DFT results

r²SCAN+rVV10 run on bilayer of SnSSe (S-Sn-Se from the bottom) on SnSSe (Se-Sn-S from the bottom) with its upper layer shifted 1/6 of the cell's long diagonal from AcB BaC stacking, sites lettered from the bottom, anions in capitals, AcB CbA is at 1/3 (remark: not checked against measurements) finished: energy relative to AcB CbA stacking = 45.02 meV per unit cell, interlayer spacing between the facing atomic planes = 3.491 Å
DFT-LDA run on bilayer of BiTeBr (Te-Bi-Br from the bottom) on BiTeBr (Br-Bi-Te from the bottom) midway between AcB CbA and AcB AcB stacking, sites lettered from the bottom, anions in capitals (remark: not checked against measurements) finished: energy relative to AcB CbA stacking = 12.13 meV per unit cell, interlayer spacing between the facing atomic planes = 3.133 Å